Simulation summary

Compound  Space group  Method  Remark  Effective mass of electrons [mₑ]
SrAs2O6  #162  PBE  -  0.45
Ga6P5As  #21  r2SCAN  doubtful  0.41